Q: What does r2SCAN+rVV10 give for S3SeSr4 (No. 221)?
A: The shear modulus is 34.7 GPa, the Young's modulus E is 85.2 GPa, the Poisson ratio (ν) is 0.23, the calculated density is 3.89 g/cm^3, the bulk modulus (K) is 52.2 GPa and the A_U is 0.59.

Task: estimate the r2SCAN+rVV10 result for Ba2OP2Sr2 (No. 139).
Answer: shear modulus 32.2 GPa, Young's modulus E 80.0 GPa, Poisson ratio (ν) 0.24, calculated density 4.45 g/cm^3, bulk modulus (K) 51.8 GPa and A_U 0.39

Task: estimate the r2SCAN meta-GGA result for AgB4FO6 (No. 5).
Answer: shear modulus 19.5 GPa, Young's modulus E 50.3 GPa, Poisson ratio (ν) 0.29, calculated density 3.19 g/cm^3, bulk modulus (K) 26.8 GPa and A_U 14

Task: estimate the r2SCAN meta-GGA result for CeFeSi-type GeTbTi.
Answer: shear modulus 58.0 GPa, Young's modulus E 144 GPa, Poisson ratio (ν) 0.24, calculated density 7.31 g/cm^3, bulk modulus (K) 91.4 GPa and A_U 0.68

Task: estimate the r2SCAN meta-GGA result for Ge3HfIr3Sc2 (No. 38).
Answer: shear modulus 96.4 GPa, Young's modulus E 247 GPa, Poisson ratio (ν) 0.28, calculated density 12 g/cm^3, bulk modulus (K) 187 GPa and A_U 0.03

Q: What does r2SCAN meta-GGA give for SrTiIrO6 (P312)?
A: The shear modulus is 43.6 GPa, the Young's modulus E is 115 GPa, the Poisson ratio (ν) is 0.32, the calculated density is 5.68 g/cm^3, the bulk modulus (K) is 96.1 GPa and the A_U is 1.1.

Task: estimate the r2SCAN meta-GGA result for Mg3PdY4 (No. 123).
Answer: shear modulus 24.7 GPa, Young's modulus E 63.8 GPa, Poisson ratio (ν) 0.29, calculated density 4.29 g/cm^3, bulk modulus (K) 50.4 GPa and A_U 0.92

Task: estimate the r2SCAN meta-GGA result for Al3AuHf3Ir2 (No. 189).
Answer: shear modulus 86.6 GPa, Young's modulus E 223 GPa, Poisson ratio (ν) 0.29, calculated density 12.7 g/cm^3, bulk modulus (K) 174 GPa and A_U 0.35

Q: What does r2SCAN+rVV10 give for C2H6NI2 (No. 2)?
A: The shear modulus is 5.6 GPa, the Young's modulus E is 14.7 GPa, the Poisson ratio (ν) is 0.32, the calculated density is 3.16 g/cm^3, the bulk modulus (K) is 12.9 GPa and the A_U is 7.1.

Q: What does r2SCAN+U give for O3ScTi (No. 148)?
A: The shear modulus is 57.7 GPa, the Young's modulus E is 158 GPa, the Poisson ratio (ν) is 0.37, the calculated density is 4.17 g/cm^3, the bulk modulus (K) is 193 GPa and the A_U is 1.6.

Q: What does r2SCAN meta-GGA give for Al4InLa2Zn3 (No. 115)?
A: The shear modulus is 51.3 GPa, the Young's modulus E is 125 GPa, the Poisson ratio (ν) is 0.22, the calculated density is 5.57 g/cm^3, the bulk modulus (K) is 74.8 GPa and the A_U is 0.31.

Task: estimate the r2SCAN meta-GGA result for B2TaV (No. 38).
Answer: shear modulus 230 GPa, Young's modulus E 547 GPa, Poisson ratio (ν) 0.19, calculated density 10.4 g/cm^3, bulk modulus (K) 290 GPa and A_U 0.09

Q: What does r2SCAN meta-GGA give for La3Y2Co2 (C2/m)?
A: The shear modulus is 18.3 GPa, the Young's modulus E is 46.9 GPa, the Poisson ratio (ν) is 0.28, the calculated density is 6.00 g/cm^3, the bulk modulus (K) is 35.6 GPa and the A_U is 0.62.

Q: What does r2SCAN meta-GGA give for Hf3Ti4Sn2 (C2/m)?
A: The shear modulus is 56.3 GPa, the Young's modulus E is 145 GPa, the Poisson ratio (ν) is 0.29, the calculated density is 8.99 g/cm^3, the bulk modulus (K) is 112 GPa and the A_U is 2.2.

Q: What does r2SCAN meta-GGA give for MoCoP (P-62m)?
A: The shear modulus is 141 GPa, the Young's modulus E is 359 GPa, the Poisson ratio (ν) is 0.28, the calculated density is 8.60 g/cm^3, the bulk modulus (K) is 268 GPa and the A_U is 0.02.

Task: estimate the r2SCAN meta-GGA result for HoSe2 (No. 129).
Answer: shear modulus 40.0 GPa, Young's modulus E 104 GPa, Poisson ratio (ν) 0.30, calculated density 7.94 g/cm^3, bulk modulus (K) 84.9 GPa and A_U 0.27

Q: What does r2SCAN meta-GGA give for IrNbRuZn (No. 216)?
A: The shear modulus is 114 GPa, the Young's modulus E is 298 GPa, the Poisson ratio (ν) is 0.30, the calculated density is 12.8 g/cm^3, the bulk modulus (K) is 253 GPa and the A_U is 0.19.

Q: What does r2SCAN meta-GGA give for Ca3LaSn2 (No. 26)?
A: The shear modulus is 20.6 GPa, the Young's modulus E is 52.5 GPa, the Poisson ratio (ν) is 0.27, the calculated density is 4.20 g/cm^3, the bulk modulus (K) is 37.7 GPa and the A_U is 0.81.

Q: What does r2SCAN+rVV10 give for C6H14Cl2MnN2O4 (No. 4)?
A: The shear modulus is 7.5 GPa, the Young's modulus E is 19.6 GPa, the Poisson ratio (ν) is 0.31, the calculated density is 1.76 g/cm^3, the bulk modulus (K) is 16.3 GPa and the A_U is 0.53.

Task: estimate the r2SCAN meta-GGA result for MoNNa5O4 (No. 63).
Answer: shear modulus 35.5 GPa, Young's modulus E 89.7 GPa, Poisson ratio (ν) 0.27, calculated density 3.20 g/cm^3, bulk modulus (K) 63.9 GPa and A_U 0.37

Q: What does r2SCAN meta-GGA give for AgO6Y3 (No. 2)?
A: The shear modulus is 68.1 GPa, the Young's modulus E is 177 GPa, the Poisson ratio (ν) is 0.30, the calculated density is 5.79 g/cm^3, the bulk modulus (K) is 145 GPa and the A_U is 0.62.

Task: estimate the r2SCAN+U result for Ba3CrO9Ta2 (No. 12).
Answer: shear modulus 80.0 GPa, Young's modulus E 202 GPa, Poisson ratio (ν) 0.26, calculated density 7.68 g/cm^3, bulk modulus (K) 138 GPa and A_U 0.22

Task: estimate the r2SCAN meta-GGA result for CaS3Sc2 (No. 164).
Answer: shear modulus 53.3 GPa, Young's modulus E 133 GPa, Poisson ratio (ν) 0.25, calculated density 3.26 g/cm^3, bulk modulus (K) 88.3 GPa and A_U 1.0

Q: What does r2SCAN meta-GGA give for HgScY (No. 11)?
A: The shear modulus is 29.9 GPa, the Young's modulus E is 78.5 GPa, the Poisson ratio (ν) is 0.31, the calculated density is 7.29 g/cm^3, the bulk modulus (K) is 69.3 GPa and the A_U is 1.2.

Task: estimate the r2SCAN meta-GGA result for C4Nb5Ti (No. 12).
Answer: shear modulus 115 GPa, Young's modulus E 296 GPa, Poisson ratio (ν) 0.29, calculated density 7.24 g/cm^3, bulk modulus (K) 235 GPa and A_U 0.28

Q: What does r2SCAN meta-GGA give for Ba3N2O12Si6 (No. 147)?
A: The shear modulus is 47.4 GPa, the Young's modulus E is 118 GPa, the Poisson ratio (ν) is 0.25, the calculated density is 4.18 g/cm^3, the bulk modulus (K) is 75.4 GPa and the A_U is 1.0.

Task: estimate the r2SCAN meta-GGA result for Fe2Pt (No. 12).
Answer: shear modulus 33.0 GPa, Young's modulus E 93.8 GPa, Poisson ratio (ν) 0.42, calculated density 12.7 g/cm^3, bulk modulus (K) 196 GPa and A_U 6.1

Q: What does r2SCAN meta-GGA give for CuSi2Sr (No. 11)?
A: The shear modulus is 51.6 GPa, the Young's modulus E is 126 GPa, the Poisson ratio (ν) is 0.22, the calculated density is 4.47 g/cm^3, the bulk modulus (K) is 73.8 GPa and the A_U is 0.55.

Q: What does r2SCAN meta-GGA give for BaSr3Mg2 (P4mm)?
A: The shear modulus is 10.2 GPa, the Young's modulus E is 25.0 GPa, the Poisson ratio (ν) is 0.23, the calculated density is 2.75 g/cm^3, the bulk modulus (K) is 15.3 GPa and the A_U is 0.65.

Task: estimate the r2SCAN meta-GGA result for B2GaMg2Ru5 (No. 26).
Answer: shear modulus 82.8 GPa, Young's modulus E 218 GPa, Poisson ratio (ν) 0.32, calculated density 8.37 g/cm^3, bulk modulus (K) 198 GPa and A_U 0.30

Task: estimate the r2SCAN meta-GGA result for CaCo2GeSi (No. 107).
Answer: shear modulus 80.9 GPa, Young's modulus E 196 GPa, Poisson ratio (ν) 0.21, calculated density 5.61 g/cm^3, bulk modulus (K) 110 GPa and A_U 0.22

Q: What does r2SCAN meta-GGA give for AlC2InMo4 (No. 187)?
A: The shear modulus is 108 GPa, the Young's modulus E is 272 GPa, the Poisson ratio (ν) is 0.27, the calculated density is 8.22 g/cm^3, the bulk modulus (K) is 193 GPa and the A_U is 0.09.